Within PBEsol on HSE06 geometries, F on O's site next to F on O's site in monoclinic ZrO2 [P21/c] (charge +1, spin 1/2, on the O site with 3 Zr at a mean 2.09 Å and the O site with 3 Zr at a mean 2.09 Å, about C1 symmetry, nucleus: Zr with 7 O at 2.07 to 2.30 Å, 3.33 Å from the atom with the most spin) (remark: not checked against measurements) is found to have a quadrupole coupling eQVzz/h of ⁹¹Zr of -20.3 MHz.